First-principles data

With HSE, we obtain for a neutral Se interstitial in Cs2SeCl6 (space group Fm-3m, no. 225) (36-atom cell) a calculated largest energy gap near the Fermi level of 1.070 eV and a calculated highest occupied to lowest unoccupied eigenvalue gap of 0.000 eV.

Calculations on a neutral missing Se atom in Hg4SSe2Te (space group I-42m, no. 121) (32-atom cell) with sX-LDA yield a calculated largest energy gap near the Fermi level of 0.917 eV and a calculated highest occupied to lowest unoccupied eigenvalue gap of 0.917 eV.